compound & symmetry & case & theory & result \\
\hline
GeSn2Se2Te & P3m1 & - & BEEF-vdW & electron band mass 0.26 m0 \\
HfZrCoNi & Amm2 & -2% isotropic strain within the (001) plane & r²SCAN & DOS within ~0.2 eV of E$_F$ 0.737 states/eV per atom; average v$_F$ 3.093 10⁵ m/s; total energy per atom referenced to zero strain 7.159 meV/atom; average in-plane normal stress (+ tensile, − compressive) -4.012 GPa \\